Computed values

When a bilayer of ZrSSe (Se-Zr-S from the bottom) on ZrSSe (S-Zr-Se from the bottom) sliding from AbC AcB to AbC BaC stacking (stacking written from the bottom layer up, anion sites capitalized) is calculated with rev-vdW-DF2 (remark: not checked against measurements), the lattice parameter fixed to that of the isolated monolayer is 3.713 Å, the change in the electrostatic potential step (top vacuum minus bottom vacuum) is -187.7 mV, the switchable 2D polarization (half the absolute change in out-of-plane dipole moment per unit area) is 0.831 pC/m, the 2D elastic stiffness constant C$_{11}$ of the monolayer is 71.9 N/m and the 2D elastic stiffness constant C$_{12}$ of the monolayer is 14.2 N/m.